Computed values

monoclinic Ru3Co5Si8 (No. 8) by PBE → formation energy from the elements -0.52 eV per atom